Simulation summary

At the DFT-PBEsol level, hexagonal CaCdGeP₂ (P6₃mc, hexagonal) shows a lowest Γ-point phonon frequency excluding acoustic modes (imaginary reported as negative) of 33.32 cm-1.